Simulation summary

perovskite SrHfO3 with 1 Bi_Sr and 1 Li_Sr substitutions in 8 formula units (minimum-energy configuration among those sampled, fully optimized, Pm symmetry, a ≤ b ≤ c in pseudocubic notation, monodomain, clamped-cell response at 0 K) was studied in DFT-LDA (remark: the same calculation in r2SCAN+rVV10 missed its lab check; a very soft mode makes the permittivity uncertain along one axis; the cell is polar, so this may be a frozen ferroelectric's response), where its average total (electronic + ionic) dielectric constant equals 57.1, its a-axis static dielectric constant equals 50.9, its b-axis static k value equals 27.4 and its static k value in the c direction equals 93.0.
Within GGA-PBEsol, the 8-formula-unit perovskite SrTiO3 cell containing 2 Er in place of Ti and 1 vacant O site (most favorable arrangement found, cell and ions relaxed, space group P1, pseudo-cubic axes with a ≤ b ≤ c, monodomain fixed-strain response at 0 K) (remark: the same calculation in r2SCAN+rVV10 missed its lab check; the cell is polar, so this may be a frozen ferroelectric's response; omits the quantum motion that keeps real SrTiO3 non-polar) is found to have an average total (electronic + ionic) dielectric constant of 33.0, an a-axis static dielectric constant of 37.7, a b-axis static k value of 32.6 and a static k value in the c direction of 28.7.
perovskite CaTiO3 with 2 Nd substituting for Ca and 1 Ca vacancy per 8 formula units (lowest-energy ordering among those sampled, stress-free, SG Pmm2, pseudocubic lattice parameters a ≤ b ≤ c, single domain at 0 K under clamped (fixed-strain) conditions) was studied in r2SCAN+rVV10 with PBEsol's Born charges and ε∞ (remark: this method missed its lab check; the perovskite cell's tilts and polarity may come from its cation order; a very soft mode makes the permittivity uncertain along one axis; the cell is polar, so this may be a frozen ferroelectric's response; r2SCAN+rVV10 overestimates undoped CaTiO3's permittivity), where its average total (electronic + ionic) dielectric constant equals 108, its a-axis static dielectric constant equals 169, its b-axis static k value equals 105 and its static k value in the c direction equals 50.9.
Within GGA-PBEsol, Y/F co-substituted polar orthorhombic Hf0.5Zr0.5O2, Y at 3.12% of the cation sublattice and F at 1.56% of the anion sublattice (no applied stress, one SQS realization with cell contents Zr16Hf15YO63F) is found to have a ⟨ε^S⟩, static relative permittivity of 24.1, a static dielectric tensor component ε11 at fixed strain, with 1 along the long axis a of 21.1, a static dielectric constant along b at fixed strain of 26.4 and a static dielectric tensor component ε33 at fixed strain, with 3 along the polar axis c of 24.8.
Within GGA-PBEsol, the 8-formula-unit BaTiO3 perovskite supercell with 1 La substituted for Ba and 1 Al for Ti (single quasirandom supercell, lattice fixed at its zero-stress parameters, R3m phase, a ≤ b ≤ c in pseudocubic notation, single-domain state at 0 K) (remark: the same calculation in r2SCAN+rVV10 missed its lab check; the cell is polar, so this may be a frozen ferroelectric's response) is found to have an average total (electronic + ionic) dielectric constant of 103, an a-axis static dielectric constant of 103, a b-axis static k value of 103 and a static k value in the c direction of 103.
HfO2, tetragonal, S.G. P42/nmc, cation sites 3.12% Sc and 3.12% V (no applied stress, one SQS realization with cell contents Hf30ScVO64) was studied in DFT-LDA (remark: the same calculation in r2SCAN+rVV10 missed its lab check; the cell is held, and may deform if free; linear only in small fields; functionals disagree widely), where its ⟨ε^S⟩, static relative permittivity equals 47.7, its smallest principal component of the clamped static dielectric tensor equals 20.5, its intermediate principal clamped static permittivity ε^S equals 60.1 and its highest principal component of the static clamped-strain permittivity equals 62.6.
vacancy-compensated Tb-doped ZrO2 (monoclinic, P21/c) with 18.8% Tb on cation sites and 4.69% vacancies on O sites (no applied stress, one SQS realization with cell contents Zr26Tb6O61) was studied in r²SCAN, where its ⟨ε^S⟩, static relative permittivity equals 19.4, its smallest principal component of the clamped static dielectric tensor equals 17.1, its intermediate principal clamped static permittivity ε^S equals 20.1 and its highest principal component of the static clamped-strain permittivity equals 21.2.
Within r²SCAN, monoclinic (P21/c) HfO2 with C on 1.56% of the anion sites and compensating vacancies on 1.56% of the O sites (stress-free, Hf32CO62 cell) is found to have a ⟨ε^S⟩, static relative permittivity of 17.7, a smallest principal component of the clamped static dielectric tensor of 15.0, an intermediate principal clamped static permittivity ε^S of 18.4 and a highest principal component of the static clamped-strain permittivity of 19.5.
Ca- and W-codoped o-HfO2 (Pca2₁), Ca at 3.12% and W at 3.12% of the cation sublattice (no applied stress, one SQS realization with cell contents Hf30CaWO64) was studied in GGA-PBEsol, where its ⟨ε^S⟩, static relative permittivity equals 23.1, its static dielectric tensor component ε11 at fixed strain, with 1 along the long axis a equals 20.7, its static dielectric constant along b at fixed strain equals 25.4 and its static dielectric tensor component ε33 at fixed strain, with 3 along the polar axis c equals 23.3.
rutile TiO2 with 4 interstitial H and 1 Ti vacancy in 16 formula units (lowest-energy arrangement identified, unstressed, P1, a ≤ b in the ideal rutile setting, single-domain constant-strain response at 0 K) was studied in GGA-PBEsol (remark: the same calculation in r2SCAN+rVV10 missed its lab check; the rutile cell can't hold a distortion that may lower it; a very soft mode makes the permittivity uncertain along one axis; functionals disagree over twofold along one direction; the cell is polar, so this may be a frozen ferroelectric's response; undoped rutile TiO2 comes out much too soft), where its average total (electronic + ionic) dielectric constant equals 312, its a-axis static dielectric constant equals 224, its b-axis static k value equals 195 and its static k value in the c direction equals 520.
Within HSE, t-phase Hf0.75Zr0.25O2 (space group P42/nmc) with 3.12 cation% Ti (no applied stress, one SQS realization with cell contents Hf23Zr8TiO64) (remark: the same calculation in r2SCAN+rVV10 missed its lab check; functionals disagree widely) is found to have a ⟨ε^S⟩, static relative permittivity of 72.2, a smallest principal component of the clamped static dielectric tensor of 18.0, an intermediate principal clamped static permittivity ε^S of 97.2 and a highest principal component of the static clamped-strain permittivity of 101.3.
Within DFT-LDA, N,H-codoped polar orthorhombic HfO2 (Pca2_1) with N on 1.56% and H on 1.56% of the anion sites (fully relaxed Hf32O62NH supercell) is found to have a ⟨ε^S⟩, static relative permittivity of 21.1, a static dielectric tensor component ε11 at fixed strain, with 1 along the long axis a of 19.1, a static dielectric constant along b at fixed strain of 22.8 and a static dielectric tensor component ε33 at fixed strain, with 3 along the polar axis c of 21.3.
a NaCl-type MgO–BeO superlattice with (111) orientation (alternating 4 and 2 cation layers, zero-stress cell, space group P21/m, pseudocubic axes a ≤ b ≤ c, single domain, 0 K, constant strain) was studied in GGA-PBEsol (remark: not checked against measurements; r2SCAN+rVV10 misses the rise in permittivity seen in real (Be,Mg)O films), where its average total (electronic + ionic) dielectric constant equals 9.32, its static k value (out of plane) equals 8.31, its a-axis static dielectric constant equals 8.32, its b-axis static k value equals 8.32 and its static k value in the c direction equals 11.3.
Within r2SCAN+rVV10, polar orthorhombic (Pca21) ZrO2 with Gd on 12.5% of the cation sites and compensating vacancies on 3.12% of the O sites ((001) film at +2% biaxial strain, one quasi-random Zr28Gd4O62 cell) (remark: not checked against measurements; a more distorted form of the stress-free polar phase is lower) is found to have a ⟨ε^S⟩, static relative permittivity of 27.7, an out-of-plane static dielectric constant at fixed strain of 31.4, a mean optical dielectric constant of 4.87, a static dielectric tensor component ε11 at fixed strain, with 1 along the long axis a of 22.4, a static dielectric constant along b at fixed strain of 29.2 and a static dielectric tensor component ε33 at fixed strain, with 3 along the polar axis c of 31.4.
cation-anion co-doped m-HfO2 (P21/c), La on 6.25% of cation sites, H on 3.12% of anion sites (no applied stress, one SQS realization with cell contents Hf30La2O62H2) was studied in r²SCAN, where its ⟨ε^S⟩, static relative permittivity equals 18.4, its smallest principal component of the clamped static dielectric tensor equals 15.4, its intermediate principal clamped static permittivity ε^S equals 19.3 and its highest principal component of the static clamped-strain permittivity equals 20.6.
charge-compensated Pr-doped tetragonal HfO2 (P42/nmc) with Pr on 18.8% of cation sites and vacancies on 4.69% of O sites (no applied stress, one SQS realization with cell contents Hf26Pr6O61) was studied in GGA-PBEsol (remark: the same calculation in r2SCAN+rVV10 missed its lab check; the tetragonal cell is distorted, and is tetragonal only on average; nearer to cubic than to tetragonal), where its ⟨ε^S⟩, static relative permittivity equals 30.4, its smallest principal component of the clamped static dielectric tensor equals 26.7, its intermediate principal clamped static permittivity ε^S equals 28.5 and its highest principal component of the static clamped-strain permittivity equals 35.9.
Pca2₁ Hf0.5Zr0.5O2 with an uncompensated oxygen-vacancy concentration of 3.12% of the O sublattice ((001) layer biaxially strained by -2%, one Hf16Zr16O62 quasirandom cell, no configurational averaging) was studied in r2SCAN+rVV10 (remark: not checked against measurements), where its ⟨ε^S⟩, static relative permittivity equals 21.5, its out-of-plane static dielectric constant at fixed strain equals 23.0, its mean optical dielectric constant equals 5.30, its static dielectric tensor component ε11 at fixed strain, with 1 along the long axis a equals 19.1, its static dielectric constant along b at fixed strain equals 22.6 and its static dielectric tensor component ε33 at fixed strain, with 3 along the polar axis c equals 23.0.
Within r2SCAN+rVV10, polar orthorhombic (Pca21) ZrO2 with Ge on 3.12% of the cation sites and Ce on 3.12% of the cation sites (stress-free, one quasi-random Zr30GeCeO64 cell) is found to have a ⟨ε^S⟩, static relative permittivity of 25.9, a static dielectric tensor component ε11 at fixed strain, with 1 along the long axis a of 21.4, a static dielectric constant along b at fixed strain of 27.6 and a static dielectric tensor component ε33 at fixed strain, with 3 along the polar axis c of 28.7.
Within r²SCAN, ZrO2, tetragonal, S.G. P42/nmc, cation sites 3.12% La and 3.12% V (no applied stress, one SQS realization with cell contents Zr30LaVO64) (remark: the same calculation in r2SCAN+rVV10 missed its lab check) is found to have a ⟨ε^S⟩, static relative permittivity of 47.2, a smallest principal component of the clamped static dielectric tensor of 20.4, an intermediate principal clamped static permittivity ε^S of 59.1 and a highest principal component of the static clamped-strain permittivity of 62.0.
Ba-W co-doped m-HfO2 (P21/c), 6.25 cat% Ba and 6.25 cat% W (no applied stress, one SQS realization with cell contents Hf28Ba2W2O64) was studied in r²SCAN, where its ⟨ε^S⟩, static relative permittivity equals 22.8, its smallest principal component of the clamped static dielectric tensor equals 18.0, its intermediate principal clamped static permittivity ε^S equals 22.6 and its highest principal component of the static clamped-strain permittivity equals 27.8.
Be-substituted rocksalt SrO (2 Be_Sr per 16-f.u. cell) (single quasirandom supercell, lattice fixed at its zero-stress parameters, P-1 phase, a ≤ b ≤ c in pseudocubic notation, single-domain state at 0 K) was studied in GGA-PBEsol (remark: the same calculation in r2SCAN+rVV10 missed its lab check), where its average total (electronic + ionic) dielectric constant equals 15.7, its a-axis static dielectric constant equals 15.5, its b-axis static k value equals 15.2 and its static k value in the c direction equals 16.4.